First-principles data

Compound  Case  Functional  Remark  Result
cyclo[CH$_{2}$CH$_{2}$CH$_{2}$CH$_{2}$CH$_{2}$CH]_ads → cyclo[CH$_{2}$CH$_{2}$CH$_{2}$CH$_{2}$CHCH]_ads + H_ads at the molybdenum (110) surface  -  r²SCAN+rVV10//rev-vdW-DF2  the same calculation in rev-vdW-DF2 missed its lab check  activation energy (E$_{a}$) relative to the adsorbed reactant state 0.17 eV
the reaction HfNBr2* → HfNBr* + Br* on Hf/N-terminated HfN(100)  -  optB88-vdW//rev-vdW-DF2  the same calculation in rev-vdW-DF2 missed its lab check; the program warned about an electronic state  activation energy (E$_{a}$) relative to the adsorbed reactant state 0.80 eV
the reaction Ru(chd)* → Ru* + chd* on Ru/Si-terminated CsCl-type RuSi(110)  chd: 1,3-cyclohexadiene  rev-vdW-DF2  this method missed its lab check; only an estimate, as no saddle converged  activation energy (E$_{a}$) relative to the adsorbed reactant state 2.00 eV
the reaction SiHBr* → SiH* + Br* on Si-terminated hexagonal MoSi2(10-11)  -  r²SCAN+rVV10//rev-vdW-DF2  the same calculation in rev-vdW-DF2 missed its lab check  activation energy (E$_{a}$) relative to the adsorbed reactant state 0.33 eV
dissociation of adsorbed OH into adsorbed H and O on Al/Sc-terminated Al$_{3}$Sc(111)  -  r²SCAN+rVV10//rev-vdW-DF2  the same calculation in rev-vdW-DF2 missed its lab check  activation energy (E$_{a}$) relative to the adsorbed reactant state 1.01 eV
surface reaction CH$_{3}$CC_ads → CH$_{3}$C_ads + C$_{ads}$ over Ru(10-11)  -  optB88-vdW//rev-vdW-DF2  the same calculation in rev-vdW-DF2 missed its lab check  activation energy (E$_{a}$) relative to the adsorbed reactant state 0.69 eV
reaction Cu(iPr-amd)* → Cu(CH3CH(CH2)NC(CH3)NCH(CH3)CH3)* + H* on Al-terminated θ-CuAl2(001) precovered with 6.6 CH3 per nm²  1.83 nm² cell, iPr-amd: N,N'-diisopropylacetamidinate  RPBE//rev-vdW-DF2  the surface itself rearranges; the layer rearranges into a higher form than its reference, and a lower one may exist  activation energy (E$_{a}$) relative to the adsorbed reactant state 1.96 eV; transition-state energy referenced to the vapor-phase reactant 1.61 eV; TS energy shift, covered minus clean surface, gas-referenced 2.89 eV
the reaction COH* → OH* + C* on Si-terminated NiSi2(111)  -  rev-vdW-DF2  this method missed its lab check  activation energy (E$_{a}$) relative to the adsorbed reactant state 0.65 eV
the reaction CH2C* → CHC* + H* on Al/Ir-terminated IrAl(110)  -  optB88-vdW//rev-vdW-DF2  the same calculation in rev-vdW-DF2 missed its lab check  activation energy (E$_{a}$) relative to the adsorbed reactant state 1.15 eV
reaction Mo(cyclo[CCHCHCHCHCH])(C6H6)* → Mo(C6H6)* + cyclo[CCHCHCHCHCH]* on Mo/N-terminated β-Mo2N(001)  -  rev-vdW-DF2  this method missed its lab check; a much lower path may exist  activation energy (E$_{a}$) relative to the adsorbed reactant state 1.77 eV
bond scission of adsorbed CH$_{2}$ that gives CH* and H* on platinum (111)  -  r²SCAN+rVV10//rev-vdW-DF2  the same calculation in rev-vdW-DF2 missed its lab check  activation energy (E$_{a}$) relative to the adsorbed reactant state 0.08 eV
SiH$_{4}$* dissociation to SiH$_{3}$* + H* on Si/Rh(111) with 9.9 Si atoms/nm²  slab area 1.01 × 10⁻¹⁴ cm² per cell  r²SCAN+rVV10//rev-vdW-DF2  the same calculation in rev-vdW-DF2 missed its lab check on clean surfaces' barriers; the slab's lower magnetic state isn't used  activation energy (E$_{a}$) relative to the adsorbed reactant state 0.23 eV; reverse barrier referenced to the products adsorbed separately 1.58 eV; transition-state energy referenced to the vapor-phase reactant -0.02 eV
MoO(OH)* dissociation to MoO* + OH* on Mo$_{5}$Si$_{3}$(110)-Si  -  rev-vdW-DF2  this method missed its lab check; only an estimate, as no saddle converged  activation energy (E$_{a}$) relative to the adsorbed reactant state 0.46 eV
Nb(CH$_{3}$O)$_{3}$* dissociation to Nb(CH$_{3}$O)$_{2}$* + CH$_{3}$O* on NbSi$_{2}$(10-12)-Si  -  RPBE//rev-vdW-DF2  the surface itself rearranges  activation energy (E$_{a}$) relative to the adsorbed reactant state 0.34 eV
bond scission of adsorbed Zn(C$_{2}$H$_{5}$)Cl that gives Zn(C$_{2}$H$_{5}$)* and Cl* on iridium (111)  -  optB88-vdW//rev-vdW-DF2  the same calculation in rev-vdW-DF2 missed its lab check; a bond is so stretched that an adsorbate may be little more than its pieces  activation energy (E$_{a}$) relative to the adsorbed reactant state 0.06 eV
bond scission of adsorbed CH$_{2}$NH that gives CHNH* and H* on cobalt (0001)  -  r²SCAN+rVV10//rev-vdW-DF2  the same calculation in rev-vdW-DF2 missed its lab check  activation energy (E$_{a}$) relative to the adsorbed reactant state 0.31 eV; transition-state energy referenced to the vapor-phase reactant -1.39 eV
Al(C$_{2}$H$_{5}$)I$_{2}$(ads) → AlI$_{2}$(ads) + C$_{2}$H$_{5}$(ads) on γ-TiAl(110) with Al termination  -  optB88-vdW//rev-vdW-DF2  the same calculation in rev-vdW-DF2 missed its lab check; the saddle has no imaginary mode on a rigid slab  activation energy (E$_{a}$) relative to the adsorbed reactant state 0.26 eV; transition-state energy referenced to the vapor-phase reactant -1.71 eV
Ir–CH$_{2}$CHCH bond cleavage in adsorbed Ir(CH$_{2}$CHCH) to give adsorbed fragments on Si-terminated IrSi(011) (lattice constants b < a < c)  -  RPBE//rev-vdW-DF2  the surface itself rearranges  activation energy (E$_{a}$) relative to the adsorbed reactant state 1.12 eV
surface dissociation step CH$_{2}$NCH$_{2}$CH$_{2}$N* + * → CHNCH$_{2}$CH$_{2}$N* + H* on Al/Ni-terminated NiAl(110)  -  rev-vdW-DF2  this method missed its lab check  activation energy (E$_{a}$) relative to the adsorbed reactant state 0.82 eV
reaction Si(CH3)2(N(C(CH3)(NCH(CH3)2))(CH(CH3)2))* → Si(CH3)(N(C(CH3)(NCH(CH3)2))(CH(CH3)2))* + CH3* on Cu(111)  -  rev-vdW-DF2  this method missed its lab check; a lower path, on which other bonds change too, may exist; the barrier may be too low, as DFT didn't follow the whole path  activation energy (E$_{a}$) relative to the adsorbed reactant state 1.54 eV
F atom transfer from adsorbed SiF$_{4}$ to the Si-terminated (112) surface of tetragonal WSi$_{2}$, leaving SiF$_{3}$*  -  rev-vdW-DF2  this method missed its lab check; DFT didn't follow the whole path  activation energy (E$_{a}$) relative to the adsorbed reactant state 0.89 eV; transition-state energy referenced to the vapor-phase reactant 0.68 eV
H transfer from adsorbed SiH$_{2}$F to the Si/Ti-terminated C54-TiSi$_{2}$(131) surface (unit cell with a < b < c) to give SiHF* and H*  -  optB88-vdW//rev-vdW-DF2  the same calculation in rev-vdW-DF2 missed its lab check  activation energy (E$_{a}$) relative to the adsorbed reactant state 0.55 eV
surface dissociation step Ti(NH$_{3}$)Cl$_{2}$* + * → Ti(NH$_{3}$)Cl* + Cl* on N/Ti-terminated TiN(100)  -  RPBE//rev-vdW-DF2  the top lies below the separated reactants or products  activation energy (E$_{a}$) relative to the adsorbed reactant state 0.94 eV
the reaction Co(CH2CHCH2)* → Co* + CH2CHCH2* on Co/Si-terminated CoSi(100) precovered with 15.4 Si per nm²  1.17 nm² cell  optB88-vdW//rev-vdW-DF2  the same calculation in rev-vdW-DF2 missed its lab check on clean surfaces' barriers; the surface itself rearranges; the layer rearranges into a higher form than its reference, and a lower one may exist  activation energy (E$_{a}$) relative to the adsorbed reactant state 0.95 eV; reverse barrier referenced to the products adsorbed separately 2.20 eV; TS energy shift, covered minus clean surface, gas-referenced -1.04 eV